Simulation summary

| compound | system | method | remark | reaction energy for chemisorption from the gas, with reaction at the surface (negative = exothermic) [eV] |
|---|---|---|---|---|
| Si2H6 on an unpassivated rutile TiO2(110) surface | coverage 0.87 per nm², reacted: split into 2 × SiH3 (on O), 1 Si-Si bond opened | RPBE-D3//r2SCAN+rVV10 | not checked against measurements; electrons probably enter the slab's conduction band, so it's sensitive to the cell and method; depends on the slab's thickness; other products may be lower | -2.14 |
| B2H6 on the bare (10-10) surface of wurtzite ZnO | coverage 0.75 per nm², reacted: 1 of its B on 1 O, 1 of its H on 1 Zn, 1 of its B on 1 Zn, rearranged, and in the adsorbate 1 B-H bond opened | HSE06-D3//r2SCAN+rVV10 | not checked against measurements; other products may be lower | -1.82 |